{"formula": "Zr4Cu3PdAl4", "sg": "No. 10", "xc": "r²SCAN", "remark": "doubtful: the cells may be in different spin or electronic states, so their differences needn't come from the stated change", "mixing energy relative to ZrCuAl and ZrPdAl in the Imma structure [meV atom⁻¹]": -4.772}